| compound | symmetry | system | theory | remark | result |
|---|---|---|---|---|---|
| cubic palladium monotelluride | No. 225 | - | PET-OMAD-S (machine-learned potential) | - | G_Hill 28.00 GPa; VRH Young's modulus 77.40 GPa; energy per atom referenced to the P63/mmc structure 97.02 meV per atom; Poisson's ratio νH in the Hill approximation 0.382 |
| Cs2YScO4 | P-3m1 | - | SevenNet-l3i5 (machine-learned potential) | - | G_Hill 41.21 GPa; VRH Young's modulus 106.3 GPa; C11 173.9 GPa; C12 67.25 GPa; C13 31.42 GPa; C33 157.8 GPa |
| Fe2Mn3Pd4 | C2/m | - | PET-OMat-S (machine-learned potential) | not the ground state | G_Hill 48.50 GPa; VRH Young's modulus 116.8 GPa; Poisson's ratio νH in the Hill approximation 0.203; longitudinal sound velocity vl (polycrystalline) 3.778 km s⁻¹; vt (polycrystal) 2.305 km s⁻¹; Debye characteristic temperature from elastic data 313.0 K |
| cubic cesium tin trichloride | - | - | MACE-MPA-0 (machine-learned potential) | - | G_Hill 11.16 GPa; VRH Young's modulus 28.65 GPa; C11 48.30 GPa; C12 8.89 GPa; C44 7.48 GPa; Poisson's ratio νH in the Hill approximation 0.283 |
| trigonal SrBiPO₆ | No. 149 | - | SevenNet-0 (machine-learned potential) | - | G_Hill 37.19 GPa; VRH Young's modulus 98.10 GPa; C11 189.2 GPa; C12 109.8 GPa; C13 48.46 GPa; C33 98.04 GPa |
| tetragonal Ta-Nb-Rh compound Ta₃Nb₂Rh | No. 123 | - | SevenNet-l3i5 (machine-learned potential) | - | G_Hill 38.27 GPa; VRH Young's modulus 108.2 GPa; C11 267.4 GPa; C12 192.5 GPa; C13 183.3 GPa; C33 241.6 GPa |
| trigonal cesium potassium fluoride (CsK₂F₃) | No. 164 | - | vdW-DF-cx | - | G_Hill 16.10 GPa; VRH Young's modulus 40.69 GPa; C11 49.13 GPa; C12 15.89 GPa; C13 21.20 GPa |
| Ag2AlGaO4 | P2/m | - | SevenNet-0 (machine-learned potential) | - | G_Hill 45.22 GPa; VRH Young's modulus 122.3 GPa; Poisson's ratio νH in the Hill approximation 0.352; longitudinal sound velocity vl (polycrystalline) 5.502 km s⁻¹; vt (polycrystal) 2.630 km s⁻¹; Debye characteristic temperature from elastic data 385.1 K |
| tetragonal magnesium copper scandium sulfide (Mg₂CuScS₄) | No. 121 | - | MACE-MPA-0 (machine-learned potential) | - | G_Hill 16.60 GPa; VRH Young's modulus 45.54 GPa; C11 69.78 GPa; C12 51.22 GPa; C13 53.53 GPa; C33 76.84 GPa |
| hexagonal lanthanum copper hafnium selenide (La₃CuHfSe₇) | No. 173 | - | PET-OMat-S (machine-learned potential) | - | G_Hill 17.95 GPa; VRH Young's modulus 47.73 GPa; C11 81.94 GPa; C12 30.76 GPa; C13 39.79 GPa; C33 47.81 GPa |
| monoclinic Mg-Zn-In compound MgZnIn | No. 12 | - | PET-OMAD-S (machine-learned potential) | - | G_Hill 16.50 GPa; VRH Young's modulus 44.59 GPa; Poisson's ratio νH in the Hill approximation 0.351; longitudinal sound velocity vl (polycrystalline) 3.601 km s⁻¹; vt (polycrystal) 1.724 km s⁻¹; Debye characteristic temperature from elastic data 211.2 K |
| Co2Pt3Ni3 | Cm | - | EAM (force field) | - | G_Hill 57.38 GPa; VRH Young's modulus 156.5 GPa; Poisson's ratio νH in the Hill approximation 0.364; longitudinal sound velocity vl (polycrystalline) 4.275 km s⁻¹; vt (polycrystal) 1.976 km s⁻¹; Debye characteristic temperature from elastic data 286.1 K |
| rhombohedral gold cobalt iridium telluride (Au₄Co₃IrTe₈) | No. 166 | - | SevenNet-l3i5 (machine-learned potential) | - | G_Hill 12.97 GPa; VRH Young's modulus 36.81 GPa; C11 74.38 GPa; C12 54.89 GPa; C13 72.06 GPa; C33 232.8 GPa |
| monoclinic copper cadmium aluminum telluride (CuCdAlTe₃) | No. 8 | - | DFT (r2SCAN) | - | G_Hill 21.23 GPa; VRH Young's modulus 55.69 GPa; Poisson's ratio νH in the Hill approximation 0.312; longitudinal sound velocity vl (polycrystalline) 3.779 km s⁻¹; vt (polycrystal) 1.976 km s⁻¹ |
| tetragonal ZrCo₂SiGe | No. 107 | - | PET-OMat-S (machine-learned potential) | - | G_Hill 82.47 GPa; VRH Young's modulus 212.2 GPa; C11 251.2 GPa; C12 122.2 GPa; C13 118.6 GPa; C33 268.3 GPa |
| Rb2K2SnBi2 | R-3m | - | MACE-MPA-0 (machine-learned potential) | - | G_Hill 4.66 GPa; VRH Young's modulus 12.26 GPa; C11 17.99 GPa; C12 8.73 GPa; C13 5.59 GPa; C33 24.11 GPa |
| orthorhombic yttrium scandium aluminum oxide (Y₅ScAl₂O₂) | No. 38 | - | MACE-MPA-0 (machine-learned potential) | - | G_Hill 43.34 GPa; VRH Young's modulus 108.0 GPa; Poisson's ratio νH in the Hill approximation 0.246; longitudinal sound velocity vl (polycrystalline) 5.293 km s⁻¹; vt (polycrystal) 3.071 km s⁻¹; Debye characteristic temperature from elastic data 369.0 K |
| orthorhombic Mg-Pd compound Mg₅Pd₃ | No. 65 | - | MACE-MPA-0 (machine-learned potential) | - | G_Hill 25.95 GPa; VRH Young's modulus 69.28 GPa; Poisson's ratio νH in the Hill approximation 0.335; longitudinal sound velocity vl (polycrystalline) 4.455 km s⁻¹; vt (polycrystal) 2.219 km s⁻¹; Debye characteristic temperature from elastic data 286.3 K |
| tetragonal calcium aluminum telluride (CaAl₂Te₄) | No. 97 | - | PET-OMAD-S (machine-learned potential) | - | G_Hill 15.68 GPa; VRH Young's modulus 39.79 GPa; C11 36.24 GPa; C12 24.78 GPa; C13 15.63 GPa; C33 81.25 GPa |
| NiAs-type PtSn | No. 194 | - | PET-OMat-S (machine-learned potential) | - | G_Hill 38.92 GPa; VRH Young's modulus 105.5 GPa; C11 150.0 GPa; C12 106.8 GPa; C13 84.11 GPa; C33 255.7 GPa |
| tetragonal Au-Cu compound Au₃Cu | No. 139 | - | MACE-MPA-0 (machine-learned potential) | - | G_Hill 20.03 GPa; VRH Young's modulus 57.26 GPa; energy per atom referenced to the Pm3̄m structure 2.20 meV per atom; Poisson's ratio νH in the Hill approximation 0.430 |
| orthorhombic Ni-Sn compound Ni₅Sn | No. 65 | - | PET-OMat-S (machine-learned potential) | - | G_Hill 64.74 GPa; VRH Young's modulus 173.0 GPa; Poisson's ratio νH in the Hill approximation 0.336; longitudinal sound velocity vl (polycrystalline) 5.287 km s⁻¹; vt (polycrystal) 2.628 km s⁻¹; Debye characteristic temperature from elastic data 381.7 K |
| orthorhombic Co-Ni-Pd compound Co₃Ni₃Pd₂ | No. 47 | - | EAM (force field) | - | G_Hill 56.12 GPa; VRH Young's modulus 151.1 GPa; Poisson's ratio νH in the Hill approximation 0.346; longitudinal sound velocity vl (polycrystalline) 4.970 km s⁻¹; vt (polycrystal) 2.409 km s⁻¹; Debye characteristic temperature from elastic data 350.7 K |
| monoclinic K₂GeBr₃Cl₂I | No. 8 | - | PET-OMat-S (machine-learned potential) | - | G_Hill 3.57 GPa; VRH Young's modulus 9.41 GPa; Poisson's ratio νH in the Hill approximation 0.317; longitudinal sound velocity vl (polycrystalline) 2.041 km s⁻¹; vt (polycrystal) 1.057 km s⁻¹; Debye characteristic temperature from elastic data 108.8 K |
| Sc2Fe7 | C2/m | - | PET-OMat-S (machine-learned potential) | - | G_Hill 48.62 GPa; VRH Young's modulus 126.2 GPa; Poisson's ratio νH in the Hill approximation 0.298; longitudinal sound velocity vl (polycrystalline) 5.048 km s⁻¹; vt (polycrystal) 2.707 km s⁻¹; Debye characteristic temperature from elastic data 379.2 K |
| monoclinic K₆H₂ClF₃ | No. 8 | - | DFT-PBEsol | - | G_Hill 12.83 GPa; VRH Young's modulus 32.09 GPa; Poisson's ratio νH in the Hill approximation 0.251; longitudinal sound velocity vl (polycrystalline) 4.277 km s⁻¹; vt (polycrystal) 2.466 km s⁻¹ |
| tetragonal rubidium titanium hydride (Rb₂TiH₅) | No. 123 | - | SevenNet-l3i5 (machine-learned potential) | - | G_Hill 10.18 GPa; VRH Young's modulus 24.51 GPa; C11 24.53 GPa; C12 1.46 GPa; C13 5.98 GPa; C33 63.08 GPa |
| monoclinic niobium diarsenide | No. 12 | initial symmetry C2/m | MACE-MPA-0 (machine-learned potential) | - | G_Hill 75.55 GPa; VRH Young's modulus 192.3 GPa; Poisson's ratio νH in the Hill approximation 0.273; longitudinal sound velocity vl (polycrystalline) 5.705 km s⁻¹; vt (polycrystal) 3.188 km s⁻¹; Debye characteristic temperature from elastic data 402.6 K |
| tetragonal cesium rubidium rhenium oxide (CsRb₂ReO₄) | No. 82 | - | DFT-PBEsol | - | G_Hill 12.06 GPa; VRH Young's modulus 31.82 GPa; C11 68.02 GPa; C12 25.91 GPa; C13 22.59 GPa; C33 25.33 GPa |
| monoclinic Lu₄AsSb₂Bi | No. 10 | - | MACE-MPA-0 (machine-learned potential) | - | G_Hill 38.89 GPa; VRH Young's modulus 97.21 GPa; Poisson's ratio νH in the Hill approximation 0.250; longitudinal sound velocity vl (polycrystalline) 3.532 km s⁻¹; vt (polycrystal) 2.040 km s⁻¹; Debye characteristic temperature from elastic data 224.0 K |
| orthorhombic Ca-In-Sn compound CaInSn₄ | No. 71 | - | MACE-MPA-0 (machine-learned potential) | doubtful: it relaxed to a cell whose proportions differ from the given one's by over 8% | G_Hill 9.31 GPa; VRH Young's modulus 25.74 GPa; Poisson's ratio νH in the Hill approximation 0.382; longitudinal sound velocity vl (polycrystalline) 2.815 km s⁻¹; vt (polycrystal) 1.229 km s⁻¹; Debye characteristic temperature from elastic data 135.6 K |
| Mo3NbCN2 | Imm2 | - | PET-OMat-S (machine-learned potential) | - | G_Hill 120.8 GPa; VRH Young's modulus 319.4 GPa; Poisson's ratio νH in the Hill approximation 0.322; longitudinal sound velocity vl (polycrystalline) 7.265 km s⁻¹; vt (polycrystal) 3.720 km s⁻¹; Debye characteristic temperature from elastic data 550.7 K |